Computed values

- Ge2Si2C (space group R3m): TM electronic DOS in a window of about ±0.2 eV centered on the Fermi energy 0.127 states/eV per atom
- tetragonal RuAu (space group P4/nmm), fixed NiAu cell: r2SCAN electronic DOS in a window of about ±0.2 eV centered on the Fermi energy 0.885 states/eV per atom, Fermi-surface average of v<sub>F</sub> 3.845 10⁵ m/s